Calculated properties

Compound; Symmetry; Theory; Remark; Energy of mixing from MnAl and MnIn in the P4/mmm structure [meV/atom]
ordered MnAl0.75In0.25; I4/mmm, #139; RPA@PBEsol; doubtful: it includes the strain energy of another functional's geometry; 41.63